DFT results

amorphous Al₂O₃ with 7.2×10¹⁴ OH/cm², Mo(CO)6 adsorbed on a full inhibitor layer of benzenethiol (bound by PhSH + OH* → C6H5S* + H2O; 2.7 per nm²), less one molecule per cell,, 1.11 nm² supercell by r2SCAN+rVV10 (remark: not checked against measurements; a better pose may have been missed; one patch of a glass that a learned potential made; the slab has a lower form) => adsorption energy for molecular (undissociated) adsorption, negative if favorable -0.71 eV
vitreous SiO₂, one HCl molecule, bottleneck of one cell, ring = 9 Si + 9 O, d(bottleneck center–nearest atom) = 2.51 Å in the unperturbed host, guest–host d_min = 1.70 Å for H···O by PBE0-D3(BJ) on r2SCAN+rVV10 geometries (remark: not checked against measurements; a learned potential made the glass) => gas permeation barrier, taken as the maximum insertion energy along the easiest path through the glass with respect to the free gas 0.13 eV, diffusion barrier (highest point on the lowest-barrier path through the glass, relative to the lowest-energy site) 0.55 eV
free-standing (111) slab of cubic (Fm-3m) HfO₂ with 5 cation layers, symmetry-restricted, without adsorbates by r2SCAN+rVV10 (remark: not checked against measurements; keeps its phase only while its symmetry is held) => interlayer spacing between cation layers 1 and 2 (numbered from the surface, averaged over both faces) 2.866 Å, interlayer spacing between cation layers 2 and 3 (numbered from the surface, averaged over both faces) 2.919 Å
gas-phase ion-pair formation e⁻ + Rh(thd)(CO)2 → Rh(thd)(CO)⁻ + CO⁺ + e⁻, thd: 2,2,6,6-tetramethyl-3,5-heptanedionato by ωB97M-V//ωB97X-D3(BJ) (remark: not checked against measurements) => thermochemical threshold at 0 K 14.73 eV
asymmetric 43-degree grain boundary with boundary planes (-5 -3 4) and (0 -1 3) in theta-phase CuAl₂ by PBEsol + Landauer transport (remark: the same calculation in r2SCAN missed its lab check on pure metals' clean boundaries) => ASR (area-specific resistance) 0.786 fΩ m², mean electron reflection probability for incidence from the (-5 -3 4) grain 42.4 %, mean electron reflection probability for incidence from the (0 -1 3) grain 48.0 %, Landauer conductance per unit cross-sectional area 0.5746 ×10¹⁵ S/m²
atomic Cl adlayer on Mo(110), surface cell area 1.12 nm² by r2SCAN+rVV10//rev-vdW-DF2 (remark: at best metastable in rev-vdW-DF2; a forced packing, past saturation) => average formation energy per adsorbate with respect to Cl₂ gas, 14.3 adsorbates/nm² -1.89 eV
gas-phase dissociation InMe(SH) → In(SH) + CH3 by ωB97M-V//ωB97X-D3(BJ) (remark: not checked against measurements) => D_0 0.86 eV
amorphous SiC:H with a hydrogen content of 42 at.% (simulation cell Si₄₀C₄₄H₆₀), reaction Si-C + HF → Si-F + H-C of one molecule with one Si-C bond, one 1.9 Å bond, chosen for its low-lying saddle point, between the attacked Si (bonded to 4 C) and the leaving C (bonded to 4 Si, at 86°, 121° and 122° to the bond) by r2SCAN on r2SCAN+rVV10 geometries (remark: not checked against measurements; the glass is a bond-switching model) => ΔE(free molecule + empty glass → pre-reaction complex) -0.27 eV